Calculated properties

BiIrO4(100) surface [P21/c, #14], terminated by O over Bi; r²SCAN; outer atoms move out from slab middle (O): -0.03 Å
Sc4PdAgZn2 [R-3m], (10-11) surface, ending in half a plane of Ag over Sc; r²SCAN; outer atoms move out from slab middle (Ag): -0.22 Å
PbTi2O5(010) surface [Pmmn, #59], terminated by O over Ti, O and PbO; r²SCAN; outer atoms move out from slab middle (O): 0.08 Å
DyRhIn5(100) surface [P4/mmm, #123], terminated by a half-occupied layer of In over DyRhIn2; r²SCAN; outer atoms move out from slab middle (In): 0.01 Å
CsEuS2(10-11) surface [R-3m, #166], terminated by a half-occupied layer of Cs over S; r2SCAN+rVV10; outer atoms move out from slab middle (Cs): 0.21 Å
Sc6SeS5(10-1) surface [C2/m, #12], terminated by Sc6SeS5 over Sc6SeS5; r²SCAN; outer atoms move out from slab middle (Se): 0.30 Å
Ba3Fe2O5Te(101) surface [P4/mmm, #123], terminated by a half-occupied layer of BaTe over O; r²SCAN; outer atoms move out from slab middle (Te): 0.02 Å; outer atoms move out from slab middle (Ba): -0.29 Å
Zr3S(001) surface [Cmcm, #63], terminated by a half-occupied layer of ZrS over Zr; r²SCAN; outer atoms move out from slab middle (Zr): -0.46 Å; outer atoms move out from slab middle (S): -0.17 Å
hexagonal SrNiO3(10-10) surface [P63/mmc, #194], terminated by Sr over O; r2SCAN+U; outer atoms move out from slab middle (Sr): -0.25 Å
YMgCu4(110) surface [F-43m, #216], terminated by a half-occupied layer of Cu over YMgCu2; r²SCAN; outer atoms move out from slab middle (Cu): -0.28 Å
YZr2N3(101) surface [I4/mmm, #139], terminated by a half-occupied layer of Y over N; r²SCAN; outer atoms move out from slab middle (Y): -0.03 Å
CaBe2Ge2-type SrPd2Sb2(101) surface, terminated by Sr over PdSb; r²SCAN; outer atoms move out from slab middle (Sr): -0.41 Å
SrP2(11-1) surface [P21/c, #14], terminated by P over P, Sr and P; r²SCAN; outer atoms move out from slab middle (P): -0.05 Å
Mn6N(001) surface [C2/m, #12], terminated by a half-occupied layer of N over 3 Mn; r²SCAN; outer atoms move out from slab middle (N): -0.25 Å
MgNb2O4 [Pbcm], (011) surface, ending in half a plane of Nb over 2 O, MgNb, 2 O and Nb; r²SCAN; outer atoms move out from slab middle (Nb): -0.01 Å
Co2FeAl(111) surface [Fm-3m, #225], terminated by a half-occupied layer of Fe over Co; r²SCAN; outer atoms move out from slab middle (Fe): -0.18 Å